First-principles data

Zn_5/θ-TaN(0001) with 1 ML NH occupying the next N sites, lowest-lying isomer found, unreacted with the support / GGA-PBEsol (remark: the same calculation in r2SCAN+rVV10 missed its lab check; includes a change of depth between the clusters; a larger cell may hold a lower, longer shape; an idealized termination) / E_3 + E_2 − E_N (adsorbed clusters, N the total number of atoms): 1.46 eV
Co_5 on a bare (110)-oriented rutile TiO2 substrate, lowest-lying isomer found, unreacted with the support / GGA-PBEsol (remark: the same calculation in r2SCAN+rVV10 missed its lab check; includes a change of depth between the clusters; depends on the slab's thickness) / E_3 + E_2 − E_N (adsorbed clusters, N the total number of atoms): 0.90 eV